Computed values

At the Boltzmann equation in r²SCAN+rVV10, with Ra's mass set to 137.3 level, orthorhombic RaSrMgP$_{2}$ (radium strontium magnesium phosphide) (No. 36) (temperature: 300, mass of: Ra, mass: 137.3) shows a mean lattice thermal conductivity at 300 K by the Boltzmann equation in r2SCAN, with one element's mass changed of 2.49 W/(m K), a lattice thermal conductivity in its best direction at 300 K by the Boltzmann equation in r2SCAN, with one element's mass changed of 3.60 W/(m K), a lattice thermal conductivity in its worst direction at 300 K by the Boltzmann equation in r2SCAN, with one element's mass changed of 1.40 W/(m K), a ratio of the best direction's lattice thermal conductivity to the worst's at 300 K by the Boltzmann equation in r2SCAN, with one element's mass changed of 2.57, a mean lattice thermal conductivity with one isotope of each element at 300 K by the Boltzmann equation in r2SCAN, with one element's mass changed of 2.50 W/(m K) and a mean width of the phonons, as a share of their frequency, at 300 K by the Boltzmann equation in r2SCAN, with one element's mass changed of 1.83 %.